First-principles data

MACE-MPA-0 (machine-learned potential) predicts that ordered Ba₀.₅Ca₀.₅BiO₂I in Amm2 has a formation enthalpy of -1.98 eV per atom.
r2SCAN predicts that the Ca-La-Au-Cu compound CaLaAuCu in P3m1 has a formation enthalpy of -0.39 eV per atom.
PBEsol gives NbSiC2 in R3m a formation enthalpy of 0.13 eV per atom.
HSE06 predicts that ordered Ga₀.₆Al₀.₄P₀.₆Sb₀.₄ in R3m (remark: doubtful: it includes the strain energy of another functional's geometry) has a formation enthalpy of -0.38 eV per atom.
LDA predicts that KIBr2 in P63/mmc has a formation enthalpy of -1.21 eV per atom.
r2SCAN gives Ba5Mg in P-62m a formation enthalpy of 0.07 eV per atom.
r2SCAN gives the Pt-Ru-Cu-Al compound PtRuCuAl₃ in Pmm2 a formation enthalpy of -0.29 eV per atom.
HSE06 predicts that ZnCd3Te4 in R3m has a formation enthalpy of -0.59 eV per atom.
r²SCAN+D3(BJ) gives KNaZnO2 in C2/c a formation enthalpy of -1.56 eV per atom.
r²SCAN+SOC predicts that Au2SnInSb in P3m1 has a formation enthalpy of -0.07 eV per atom.
r²SCAN+rVV10 gives the potassium lead sulfide K₂Pb₂S₃ in C2/m a formation enthalpy of -0.96 eV per atom.
rVV10 gives Hf1 S5 Se1 Sn2 in P3m1 a formation enthalpy of -0.83 eV per atom.
r²SCAN+SOC predicts that Zr3Pd4Bi4 in I-42m has a formation enthalpy of -0.56 eV per atom.
WC gives ordered Cs₀.₇₅Rb₀.₂₅I in Cmmm (remark: doubtful: it includes the strain energy of another functional's geometry) a formation enthalpy of -1.69 eV per atom.
HSE06+D3(BJ) gives the zirconium tin sulfide ZrSn₂S₆ in C2/m a formation enthalpy of -0.99 eV per atom.
r²SCAN+D3(BJ) gives As2 S1 Se2 in R3̄m a formation enthalpy of -0.13 eV per atom.
r2SCAN gives B1 C2 Ga3 Rh4 Y2 in Amm2 a formation enthalpy of -0.38 eV per atom.
HSE06 gives TiCu2Ga in Fm-3m (remark: doubtful: it includes the strain energy of another functional's geometry) a formation enthalpy of -0.25 eV per atom.
PBEsol predicts that ordered Hf₀.₅Zr₀.₅Ge in P4/mmm has a formation enthalpy of -0.73 eV per atom.
optB88-vdW predicts that ordered Rb₀.₇₅K₀.₂₅BrF in Amm2 has a formation enthalpy of -2.24 eV per atom.
PET-OMAD-S (machine-learned potential) predicts that MgHg2S3 in Immm has a formation enthalpy of -0.50 eV per atom.
RPA@PBEsol predicts that the cobalt aluminum silicide Co₂AlSi in P4/mmm (remark: doubtful: it includes the strain energy of another functional's geometry) has a formation enthalpy of -0.42 eV per atom.
SevenNet-l3i5 (machine-learned potential) gives ordered Zr₀.₅Ti₀.₅Ta₅ in C2/m a formation enthalpy of 0.06 eV per atom.
r2SCAN predicts that ordered In₀.₅Al₀.₅P₀.₅As₀.₅ in Cm has a formation enthalpy of -0.52 eV per atom.